{"formula": "ordered ScGa0.5Al0.5O3", "sg": "Cm, No. 8", "xc": "optB88-vdW", "remark": "doubtful: it includes the strain energy of another functional's geometry", "formation energy [eV per atom]": -3.21}
{"formula": "C2ScTa(11-20) surface", "sg": "R-3m, No. 166", "case": "t_film = 4.8 Å", "xc": "r2SCAN+SOC", "remark": "doubtful: it includes the strain energy of another functional's geometry", "surface energy [J/m²]": 3.59}
{"formula": "HfO6PbSrTi", "sg": "Pmmm, No. 47", "xc": "LDA+U", "remark": "doubtful: the cell and its end members may not have kept one structure", "energy of mixing from Sr2HfTiO6 and Pb2HfTiO6 in the P4/mmm structure [meV/atom]": -0.754}
{"formula": "HfO6RuSr2", "sg": "I4/m, No. 87", "xc": "SevenNet-l3i5 (machine-learned potential)", "volume [Å³ per atom]": 13.2}
{"formula": "CrCsS2(11-20) surface", "sg": "R-3m, No. 166", "case": "t_film = 7.3 Å", "xc": "HSE06", "largest spin moment on one atom [μB]": 2.987}
{"formula": "Se4TaW", "case": "vanadium-on-Ta substitution in a sheet, 1 in every 6 substituted", "xc": "PBE", "lattice constant a [Å]": 3.388, "lattice constant b [Å]": 5.882, "height between the outermost atoms [Å]": 3.410, "mean distance from the doped site to its 6 nearest neighbours [Å]": 2.519, "change in area per atom [%]": -0.774}
{"formula": "AuMn2Ni(110) surface", "sg": "P4/mmm, No. 123", "case": "t_film = 8.3 Å", "xc": "LDA", "remark": "doubtful", "spin polarisation near the Fermi level [%]": -43.62}
{"formula": "wurtzite aluminum arsenide(11-20) surface", "case": "t_film = 8.0 Å", "xc": "HSE06", "calculated band gap [eV]": 2.35, "measured": "bulk AlAs (F-43m): band gap 2.2 eV (298 K)"}
{"formula": "B3Al2P5", "sg": "Cm", "case": "Zn substituting for Al (site 1 of 2), 1 in 6", "xc": "LDA", "remark": "doubtful: it includes the strain energy of another functional's geometry", "substitution energy [eV]": 0.37}
{"formula": "AgCl", "case": "(001) film, about 11 Å thick, with Li for the outermost Ag", "xc": "LDA", "calculated band gap [eV]": 1.84}
{"formula": "ordered WS1.25Se0.75", "sg": "Cm, No. 8", "case": "point defect V_Se⁰ (site 2 of 3), 24-atom supercell, elemental reference states", "xc": "r2SCAN+D3(BJ)", "formation energy [eV]": 3.14}
{"formula": "NbNiAl2", "sg": "I-4m2", "xc": "PBE", "bulk modulus [GPa]": 141}